compound  symmetry  functional  shear modulus [GPa]  Young's modulus [GPa]  Poisson ratio  density [g/cm³]  hydrostatic bulk modulus [GPa]  universal anisotropy index  lab value
Ta₂GaC  R3m  DFT-r2SCAN  124  312  0.26  13  212  0.26  Ta2GaC (P63/mmc): density = 13.05 g/cm³ (theoretical density from lattice parameters)